Simulation summary

formula, space group, theory, ΔE from this crystal to the lowest-energy alternative found by structure search (both optimized with a machine-learned interatomic potential) [meV per atom]
orthorhombic Ba2SrSi, #62, a learned potential, -13